With r²SCAN+D3(BJ), we obtain for Zr3S4Te2 (space group P3m1, No. 156) (under biaxial strain of -1% in the (0001) plane) (remark: without LO-TO splitting) a highest-frequency Γ mode without LO–TO splitting of 336 1/cm.

With rev-vdW-DF2, we obtain for Hf2ZrCN2 (space group P3m1, No. 156) a D(E) averaged from about 0.2 eV below to about 0.2 eV above E_F of 0.262 states/eV per atom.

Calculations on ZrRhPdPt (space group Pmmm, No. 47) with PBEsol yield a bulk elastic modulus of 229 GPa.

Calculations on FeB-type TiSi (under biaxial strain of -1% in the (001) plane) with r2SCAN yield a mean atomic volume of 14.5 A^3/atom.

Calculations on Sr3CuAg2As3 (space group R32, No. 155) (ε_biax = -3% in the (10-10) plane, all other strains zero) with PET-OMAD-S (machine-learned potential) (remark: without LO-TO splitting) yield a highest-frequency Γ mode without LO–TO splitting of 251 1/cm.

Calculations on NaLi3H4Se4 (space group C2, No. 5) with r²SCAN+D3(BJ) yield a reciprocal of the direction-averaged inverse hole effective mass of 0.984 m_e.

Calculations on wurtzite-stannite MgCu2SiSe4 (strained +2.25% in shear between [010] and [100]) with PET-OMat-S (machine-learned potential) yield a strain energy of 0.770 meV/atom and a shear stress σ_s of 0.481 GPa.

Calculations on Fr2BaCl4 (space group I4/mmm, No. 139) with rMS-RPBEl yield a calculated bandgap energy of 5.12 eV.